DFT results

| Crystal | Space group | Case | Method | Remark | N 1s ΔBE (initial state, defective minus perfect crystal, 3-atom average at 2.4 Å from the defect center) [eV] | N 1s ΔBE (initial state, defective minus perfect crystal, 6-atom average at 2.9 Å from the defect center) [eV] |
|---|---|---|---|---|---|---|
| β-Si3N4 | P63/m, #176 | gold at an interstitial site, charge state +1 | r2SCAN | such values missed their lab check | 1.33 | 0.65 |